DFT-LDA gives cubic In2RhPd (No. 225) a density of states within about 0.2 eV of the Fermi level of 0.503 states/eV per atom, a mean Fermi velocity of 6.815 10⁵ m/s, a shear modulus (Hill average) of 28.63 GPa, a Young's modulus (Hill average) of 81.37 GPa, an elastic constant C11 of 177.2 GPa and an elastic constant C12 of 169.2 GPa.

DFT (PBEsol) predicts that monoclinic Zn4Au4Y2CaSr (No. 12) has a volume of 21.6 Å³ per atom.

r2SCAN meta-GGA gives monoclinic Y10BC (No. 12) a volume of 29.1 Å³ per atom.

r2SCAN meta-GGA predicts that tetragonal AlGa4Ba4Si3 (No. 121) has a density of states within about 0.4 eV of the Fermi level of 0.421 states/eV per atom and a highest zone-centre vibration of the computed cell of 264.1 cm⁻¹.